Relaxed structures from a DFT study of the reaction Si-CH3 + H2S → Si-SH + CH4 of one molecule with one Si-CH3 bond in organosilicate glass (SiCOH) with one methyl group to three Si (modelled as Si30C10O55H30)

They can include metastable forms, forms that only their symmetry keeps from distorting, and reference structures, such as a clean host or a free molecule. Many lattices were held, and may come from another functional. Learned potentials proposed many of the starting structures, and made any amorphous part.

A cell of the film after the reaction, with the volatile product taken out (9 C, 28 H, 55 O, 1 S and 30 Si atoms), relaxed in r2SCAN+rVV10:
123
Lattice="11.9381 -0.1924 -0.2767 -0.1928 12.2302 -0.2485 -0.2786 -0.251 11.684" pbc="T T T"
Si 3.59 7.489 -0.192
C 9.154 9.547 -0.175
O 3.004 9 -0.05
O 5.84 2.922 0.07
O 3.379 3.935 0.094
O 1.306 10.944 0.055
O 0.802 4.383 0.151
O 2.446 6.414 0.168
H 0.127 1.372 0.27
Si 7.447 10.043 0.267
Si 4.28 2.617 0.376
Si 2.233 4.896 0.727
O 10.358 4.918 0.721
H 9.775 9.567 0.723
O 4.841 7.247 0.782
O 7.762 4.531 0.857
O 7.422 11.477 1.06
C 0.621 1.262 1.238
H 1.517 1.886 1.228
O 6.82 8.94 1.285
Si 0.872 11.76 1.387
H 11.737 7.565 1.591
H 9.492 2.033 1.702
Si 9.144 4.476 1.708
O 11.566 10.739 1.763
Si 5.795 7.867 1.908
H -0.042 1.661 2.012
O 4.162 2.3 1.985
H 1.439 8.305 2.272
Si 6.681 11.941 2.41
C 9.465 2.829 2.456
O 2.067 11.742 2.515
O 6.505 1.273 2.584
C 2.253 4.863 2.567
O 6.619 6.667 2.575
O 5.293 11.12 2.638
C 0.417 8.205 2.654
H 2.094 3.847 2.94
O 8.994 5.583 2.9
Si 11.678 9.624 2.949
H 10.424 2.832 2.986
H 3.215 5.216 2.956
H 1.467 5.506 2.975
O 4.861 8.553 3.042
Si 5.268 2.151 3.147
H 8.685 2.569 3.178
H 0.452 7.514 3.505
O 10.165 9.451 3.487
O 5.884 3.585 3.583
Si 7.782 6.361 3.641
Si 4.857 10.004 3.74
O 7.63 11.683 3.704
Si 2.101 11.267 4.074
O 8.336 7.724 4.281
O 3.388 10.312 4.304
O 0.73 10.459 4.374
O 4.628 1.479 4.474
O 7.137 5.494 4.846
Si 9.404 8.829 4.758
O 5.966 10.043 4.933
Si 6.274 4.153 5.048
Si 7.323 10.933 5.106
H 10.22 5.081 5.198
O 2.437 0.312 5.322
O 8.584 10.013 5.491
O 10.494 8.196 5.747
Si 3.747 1.135 5.79
O 7.209 3.043 5.818
O 4.892 4.462 5.85
C 10.169 5.379 6.25
O 7.271 -0.234 6.541
H 9.115 5.484 6.526
O 0.736 6.951 6.476
O 3.315 2.484 6.572
Si 11.078 6.939 6.574
O 4.637 0.208 6.779
H 10.588 4.563 6.85
Si 3.744 4.006 6.915
O 2.406 4.919 6.877
H 7.512 8.87 7.317
Si 7.416 2.902 7.429
Si 1.909 6.369 7.431
O 3.227 7.314 7.449
Si 6.07 0.227 7.531
O 6.392 1.753 7.969
O 8.894 2.569 8.004
O 7.015 4.359 7.995
O 10.972 7.347 8.155
O 5.639 6.521 8.317
C 7.706 9.22 8.334
H 8.569 9.889 8.301
O 4.407 4.161 8.397
O 4.91 9.042 8.539
Si 4.384 7.531 8.56
O 5.845 11.476 8.559
Si 5.764 4.983 8.798
O 1.254 6.289 8.933
H 7.983 8.337 8.919
S 1.913 10.178 8.872
Si 6.17 9.944 9.034
H 2.969 10.934 9.215
H 8.685 -0.026 9.532
H 10.436 0.242 9.473
Si 9.16 2.348 9.622
Si -0.019 7.039 9.647
C 9.505 0.574 9.943
H 3.741 1.174 9.975
O 3.796 7.059 9.979
O 10.374 3.301 10.119
O 11.104 5.827 10.304
O 7.804 2.793 10.405
O 6.081 4.835 10.373
O 0.379 8.325 10.552
O 6.192 9.942 10.658
Si 1.506 9.468 10.819
H 9.341 9.961 10.775
H 9.558 0.368 11.017
C 3.503 0.94 11.02
H 2.44 0.698 11.075
Si 10.999 4.427 11.099
H 8.894 8.278 11.105
H 4.081 0.053 11.307
Si 6.736 3.645 11.269

A cell of the film after the gas was taken out (10 C, 30 H, 55 O and 30 Si atoms), relaxed in r2SCAN+rVV10:
125
Lattice="11.9381 -0.1924 -0.2767 -0.1928 12.2302 -0.2485 -0.2786 -0.251 11.684" pbc="T T T"
Si 3.577 7.597 -0.119
C 9.139 9.657 -0.141
O 3.032 9.119 0.005
O 5.825 3.032 0.105
O 1.307 11.067 0.071
O 3.376 4.079 0.157
O 0.789 4.499 0.207
O 2.418 6.543 0.258
Si 7.435 10.15 0.315
H 0.145 1.5 0.354
Si 4.262 2.746 0.419
H 9.773 9.683 0.748
Si 2.214 5.016 0.796
O 10.341 5.025 0.779
O 4.837 7.335 0.841
O 7.744 4.64 0.912
O 7.415 11.579 1.116
C 0.611 1.352 1.331
O 6.81 9.042 1.33
H 1.5 1.986 1.377
Si 0.876 11.839 1.424
H 9.463 2.133 1.744
H 11.728 7.623 1.67
H 11.857 1.517 1.823
Si 9.127 4.578 1.764
O 11.578 10.801 1.796
O 4.155 2.418 2.027
Si 5.791 7.967 1.959
H 1.431 8.37 2.329
C 9.45 2.926 2.5
Si 6.672 12.046 2.464
O 6.493 1.377 2.628
C 2.226 4.96 2.636
O 6.622 6.774 2.629
O 2.074 11.811 2.552
C 0.413 8.274 2.723
O 5.287 11.222 2.696
H 10.418 2.925 3.014
H 2.087 3.937 2.998
H 3.179 5.33 3.032
H 1.425 5.582 3.048
O 8.983 5.677 2.964
Si 11.68 9.701 2.995
O 4.86 8.654 3.096
Si 5.26 2.261 3.186
H 8.68 2.666 3.233
O 10.166 9.54 3.537
O 5.884 3.691 3.627
H 0.456 7.595 3.583
Si 7.776 6.463 3.701
Si 4.856 10.102 3.795
O 7.621 11.795 3.759
Si 2.1 11.355 4.115
O 8.333 7.824 4.344
O 3.389 10.407 4.367
O 0.729 10.547 4.419
O 4.612 1.594 4.512
Si 9.402 8.931 4.811
O 7.122 5.6 4.905
O 5.968 10.142 4.986
Si 6.267 4.253 5.096
Si 7.321 11.037 5.159
H 10.193 5.181 5.264
O 2.429 0.408 5.355
O 8.587 10.122 5.538
Si 3.735 1.237 5.826
O 10.486 8.302 5.81
O 7.203 3.143 5.866
O 4.883 4.553 5.898
C 10.137 5.485 6.314
O 0.712 7.04 6.534
O 7.267 -0.134 6.598
O 3.296 2.58 6.616
H 9.082 5.599 6.583
Si 11.056 7.039 6.639
O 4.635 0.314 6.807
H 10.546 4.67 6.922
O 2.408 5.025 6.923
Si 3.735 4.098 6.962
H 7.439 8.958 7.355
Si 7.406 3.004 7.477
Si 1.882 6.455 7.491
O 3.173 7.442 7.536
Si 6.058 0.328 7.577
O 6.384 1.854 8.018
O 6.999 4.463 8.041
O 8.885 2.679 8.053
O 10.959 7.447 8.218
H 8.506 9.983 8.322
O 4.396 4.249 8.446
O 5.604 6.617 8.358
C 7.646 9.309 8.369
H 2.213 9.625 8.416
Si 4.354 7.619 8.634
O 4.85 9.14 8.63
O 5.815 11.575 8.602
Si 5.748 5.08 8.845
H 1.212 10.995 8.893
O 1.223 6.353 8.986
H 7.937 8.429 8.952
Si 6.125 10.046 9.09
C 2.049 10.359 9.208
H 2.938 10.988 9.27
H 8.711 0.104 9.604
H 10.46 0.388 9.552
Si 9.16 2.484 9.672
Si -0.014 7.161 9.708
C 9.523 0.716 10.012
H 3.674 1.329 10.009
O 3.767 7.13 10.046
O 10.363 3.461 10.149
O 6.072 4.949 10.419
O 11.106 5.985 10.404
O 7.8 2.914 10.456
O 0.446 8.46 10.547
O 6.174 10.056 10.713
Si 1.574 9.615 10.822
H 9.314 10.071 10.801
H 9.572 0.523 11.089
H 2.388 0.86 11.129
C 3.453 1.088 11.056
H 8.879 8.387 11.141
Si 10.991 4.563 11.158
H 4.021 0.188 11.318
Si 6.725 3.758 11.319
